{"formula": "Fm-3m CaO(100) on I4/mmm CaO2(001)", "xc": "r²SCAN+rVV10 with HSE06 band edges", "VBM of CaO relative to CaO2 [eV]": 0.591, "CBM of CaO relative to CaO2 [eV]": 0.793}